## Sc$_2$Cu$_3$Al (P6$_3$/mmc, No. 194), neutral Al-on-Sc antisite (Al$_{Sc}$), 36-atom cell
DFT (PBEsol) results
electronic DOS in a window of about ±0.4 eV centered on the Fermi energy: 0.709 states/eV per atom

## Mg2Ni3As (P63/mmc), Ag substituting for Mg, 1 in 12
r2SCAN+SOC results
electronic DOS in a window of about ±0.4 eV centered on the Fermi energy: 0.501 states/eV per atom